DFT results

* rhombohedral FeCu3 (#166): DFT (r2SCAN) volume per atom 11.6 Å3/atom
* Tl3UNp2S6 (C2/m): r2SCAN+rVV10 energy above the ground-state hull 41 meV per atom, E_coh 4.88 eV atom⁻¹, crystal density 7.75 g/cm3
* monoclinic K2LiUSe4 (#10): r2SCAN+rVV10 magnitude of the U spin magnetic moment with spin-orbit coupling 1.19 μB
* monoclinic C7H9NO3 (#14): r2SCAN+rVV10 shortest H–O bond length 1.01 Å, shortest H–N bond length 1.02 Å, shortest C–H bond length 1.08 Å, shortest C–O bond length 1.25 Å, dNN(C–C) 1.38 Å
* trigonal Sr9In3O2 (#164): DFT (r2SCAN) volume per atom 31.6 Å3/atom
* tetragonal RhAuZn2 (#123): DFT (r2SCAN) Vzz at the Rh nucleus 2.00 ×10²¹ V/m², EFG asymmetry parameter η at the Rh site 0.00, Vzz at the Zn nucleus 3.60 ×10²¹ V/m², EFG asymmetry parameter η at the Zn site 0.04, modulus of the zinc nuclear quadrupole coupling e²Qq/h 10.6 MHz, frequency of the uppermost Zn NQR line 3.18 MHz
* tetragonal VCr2 (#139): DFT (r2SCAN) R(450 nm) 57 %, R(550 nm) 58 %, R(633 nm) 54 %, R(650 nm) 53 %
* rhombohedral Sc3NiZn8 (#160): DFT (r2SCAN) elastic stiffness C11 174 GPa, elastic stiffness C12 65.8 GPa, elastic stiffness C13 54.3 GPa, elastic stiffness C33 156 GPa, elastic stiffness C44 51.0 GPa, elastic stiffness C14 -7.4 GPa